Computed values

When Mn on Hf's site in monoclinic HfO2 in P21/c (charge -2, spin 5/2, about C1 symmetry, nucleus: Hf with 7 O at 1.96 to 2.28 Å, 3.83 Å from the atom with the most spin) is calculated with DD-PBE0 on HSE06 geometries (remark: hardly checked against measurements for such a metal; the isotropic part lacks core polarization), the ¹⁷⁷Hf isotropic hyperfine parameter a_iso is 2.27 MHz and the axial hyperfine constant b of hafnium-177 with A∥ = a + 2b is 0.11 MHz.